Calculated properties

| Compound | Space group | System | Method | Remark | Result |
|---|---|---|---|---|---|
| RhScAs | No. 62 | (0 0 1) surface plane, 15.0 Å slab | PBEsol | - | density of states within about 0.2 eV of the Fermi level 0.763 states/eV per atom |
| Ga$_2$Au$_3$Y | No. 12 | (1 0 0) surface plane, 22.9 Å slab | r2SCAN | - | density of states within about 0.2 eV of the Fermi level 0.343 states/eV per atom |
| Cu$_2$ScMg | No. 225 | - | optB88-vdW | - | density of states within about 0.2 eV of the Fermi level 0.701 states/eV per atom; mean Fermi velocity 4.867 10⁵ m/s |
| Sr2In3Bi2 | C2/m | - | TM | - | density of states within about 0.2 eV of the Fermi level 0.468 states/eV per atom |
| XA-type CoFe$_2$Si | - | - | r2SCAN | - | density of states within about 0.2 eV of the Fermi level 0.522 states/eV per atom; mean Fermi velocity 3.855 10⁵ m/s; spin polarisation near the Fermi level -9.16 %; largest spin moment on one atom 2.827 μB |
| Zr$_2$Hf$_6$N | No. 225 | (1 1 1) surface plane, 15.4 Å slab | PBEsol | - | density of states within about 0.2 eV of the Fermi level 1.159 states/eV per atom |
| Zn$_3$Au$_3$Ti | No. 148 | (0001) surface plane, 12.0 Å slab | HSE06 | - | density of states within about 0.2 eV of the Fermi level 0.240 states/eV per atom; spin polarisation near the Fermi level 0.02 %; largest spin moment on one atom 0.958 μB |
| ZnSr$_2$Ba | No. 99 | (1 1 0) surface plane, 8.5 Å slab | PBEsol | doubtful | density of states within about 0.2 eV of the Fermi level 1.346 states/eV per atom |